With DFT (r2SCAN), we obtain for CsK3H4S4 in R3m a density of 2.071 g/cm³, a mean distance to the nearest neighbour of 1.888 Å, a lattice constant a of 10.29 Å, a mean distance from K to its 3 nearest neighbours of 2.994 Å and a mean distance from Cs to its 3 nearest neighbours of 2.966 Å.